Computed values

r²SCAN predicts that an In atom (bonded to 6 O at 2.11 to 2.26 Å) in amorphous multicomponent oxide with In, Ga and Zn cations in a mole ratio of 10:1:1 (pristine structure from quench run 5) (remark: such values missed their lab check, which had only other elements; a learned potential made the glass) has a quadrupole coupling C_Q of ¹¹⁵In of -153 MHz and a field-gradient asymmetry η of 0.82. LAK on r2SCAN geometries predicts that an In atom (bonded to 6 O; 3.46 Å from the defect) at interstitial H (charge -1; as a hydroxyl; nearest metals Zn at 2.4 Å, Zn at 2.7 Å, In at 2.7 Å, In at 2.9 Å and In at 2.9 Å) in amorphous multicomponent oxide with In, Ga and Zn cations in a mole ratio of 3:1:1 (remark: such values missed their lab check, which had only other elements; a learned potential made the glass; metals trap two of the electrons, and in HSE06 such forms are almost never as stable as charge +1; includes a lasting rearrangement of the glass) has a quadrupole coupling C_Q of ¹¹⁵In of 179 MHz. r²SCAN predicts that an In atom (with a share of the trapped electrons; neighbours O at 2.15, 2.25, 2.37 and 2.55 Å; nearest metal In at 3.16 Å; 2.63 Å from the defect) at interstitial H (charge -1; as a hydroxyl; nearest metals In at 2.6 Å, Ga at 2.6 Å, In at 2.6 Å, In at 2.6 Å and Ga at 2.9 Å) in amorphous multicomponent oxide with In, Ga and Zn cations in a mole ratio of 3:2:1 (remark: such values missed their lab check, which had only other elements; a learned potential made the glass; it may ionize in a larger cell; metals trap two of the electrons, and in HSE06 such forms are almost never as stable as charge +1) has a quadrupole coupling C_Q of ¹¹⁵In of 328 MHz and a field-gradient asymmetry η of 0.20. LAK on r2SCAN geometries gives an In atom (bonded to 6 O; 3.58 Å from the defect) at an O vacancy (charge 0; the missing O was bonded to 1 Ga and 2 Zn; nearest metals Zn at 1.5 Å, Ga at 1.7 Å, Zn at 1.9 Å, Ga at 3.2 Å and In at 3.6 Å) in amorphous multicomponent oxide with In, Ga and Zn cations in a mole ratio of 1:4:1 (remark: such values missed their lab check, which had only other elements; a learned potential made the glass; includes a lasting rearrangement of the glass) a quadrupole coupling C_Q of ¹¹⁵In of -113 MHz. HSE06 on r2SCAN geometries gives an In atom (bonded to 4 O; 3.42 Å from the defect) at interstitial H (charge -1; as H on metal; nearest metals Zn at 1.6 Å, In at 2.2 Å, Zn at 2.4 Å, In at 3.1 Å and Zn at 3.1 Å) in a-In-Zn-O (cation ratio In:Zn = 1:2) (remark: such values missed their lab check, which had only other elements; a learned potential made the glass; usually not the lowest form at this charge) a quadrupole coupling C_Q of ¹¹⁵In of -185 MHz. r²SCAN gives an In atom (bonded to 6 O at 2.08 to 2.47 Å) in amorphous In-Zn oxide (In:Zn = 1:1) (defect-free, quenched sample 5) (remark: such values missed their lab check, which had only other elements; a learned potential made the glass) a quadrupole coupling C_Q of ¹¹⁵In of 232 MHz and a field-gradient asymmetry η of 0.84. LAK on r2SCAN geometries predicts that an In atom (bonded to 6 O; 3.22 Å from the defect) at an O vacancy holding two H (charge 0; as two H on metals; the missing O was bonded to 3 In; nearest metals In at 2.2 Å, In at 2.3 Å, In at 2.4 Å, In at 3.2 Å and In at 3.2 Å) in amorphous In2O3 (remark: such values missed their lab check, which had only other elements; a learned potential made the glass) has a quadrupole coupling C_Q of ¹¹⁵In of 269 MHz. r²SCAN gives an In atom (bonded to 5 O; to 6 O without the defect; 2.55 Å from the defect) at an O vacancy holding one H (charge +1; as H on metal; the missing O was bonded to 2 In and 1 Zn; nearest metals Zn at 1.9 Å, In at 2.2 Å, In at 2.6 Å, Zn at 2.7 Å and In at 3.3 Å) in amorphous In-Zn oxide (In:Zn = 5:1) (remark: such values missed their lab check, which had only other elements; a learned potential made the glass; includes a lasting rearrangement of the glass) a quadrupole coupling C_Q of ¹¹⁵In of -235 MHz and a field-gradient asymmetry η of 0.60. r²SCAN gives an In atom (bonded to 5 O; to 6 O without the defect; 2.50 Å from the defect) at interstitial H (charge -1; as a hydroxyl; nearest metals In at 2.4 Å, In at 2.5 Å, In at 2.5 Å, In at 2.9 Å and Ga at 3.2 Å) in a-In-Ga-O (cation ratio In:Ga = 2:1) (remark: such values missed their lab check, which had only other elements; a learned potential made the glass; it may ionize in a larger cell; metals trap two of the electrons, and in HSE06 such forms are almost never as stable as charge +1; includes a lasting rearrangement of the glass; the sign means little, as η is near 1) a quadrupole coupling C_Q of ¹¹⁵In of 235 MHz and a field-gradient asymmetry η of 0.94. LAK on r2SCAN geometries predicts that an In atom (bonded to 6 O; 3.41 Å from the defect) at an O vacancy with one H 2.7 Å away (charge -1; as H on metal; the missing O was bonded to 1 Ga and 2 Zn; the metals nearest to the vacant site are Ga at 1.4 Å, Zn at 1.8 Å, Ga at 2.9 Å, Zn at 3.4 Å and Ga at 3.7 Å) in low-density amorphous InGaZnO4 (5.53 g/cm³) (remark: such values missed their lab check, which had only other elements; a learned potential made the glass; metals trap two of the electrons, and in HSE06 such forms are almost never as stable as charge +1) has a quadrupole coupling C_Q of ¹¹⁵In of 137 MHz. LAK on r2SCAN geometries predicts that an In atom (bonded to 6 O; 4.00 Å from the defect) at an O vacancy (charge +2; the missing O was bonded to 3 In; nearest metals In at 2.0 Å, In at 2.5 Å, In at 3.4 Å, In at 3.5 Å and In at 3.7 Å) in amorphous In-Zn oxide (In:Zn = 2:1) (remark: such values missed their lab check, which had only other elements; a learned potential made the glass; the sign means little, as η is near 1) has a quadrupole coupling C_Q of ¹¹⁵In of 171 MHz. LAK on r2SCAN geometries gives an In atom (neighbours O at 2.08, 2.12, 2.18, 2.23 and 2.62 Å; H at 1.84 Å; nearest metal In at 2.96 Å; 1.84 Å from the defect) at an O vacancy holding one H (charge +1; as H on metal; the missing O was bonded to 3 In; nearest metals In at 2.1 Å, In at 2.2 Å, In at 2.9 Å, In at 3.7 Å and In at 3.7 Å) in amorphous multicomponent oxide with In, Ga and Zn cations in a mole ratio of 4:1:1 (remark: such values missed their lab check, which had only other elements; a learned potential made the glass) a quadrupole coupling C_Q of ¹¹⁵In of -227 MHz and a field-gradient asymmetry η of 0.19.